r2SCAN run on EuAu2(SO4)4 (C2/m, monoclinic) finished: magnetic moment = 0.30 μ_B/atom
r2SCAN run on SrMn4P2 (Cmmm) finished: magnetic moment = 0.00 μ_B/atom
r2SCAN+rVV10 run on Np(HPO3)2 (C2/m, monoclinic) finished: magnetic moment = 0.00 μ_B/atom
r2SCAN run on Y6MgCo2 (Immm, orthorhombic) finished: magnetic moment = 0.00 μ_B/atom
r2SCAN+rVV10 run on C16H8Fe3N2O8S2 (P-1, triclinic) finished: magnetic moment = 0.00 μ_B/atom
r2SCAN run on LaCoIrSn2 (P4/nmm) finished: magnetic moment = 0.00 μ_B/atom
r2SCAN run on V4Ru3Ir (Pmmm, orthorhombic) finished: magnetic moment = 0.53 μ_B/atom
r2SCAN+U run on Ca2CuIrO6 (P-1) finished: magnetic moment = 0.00 μ_B/atom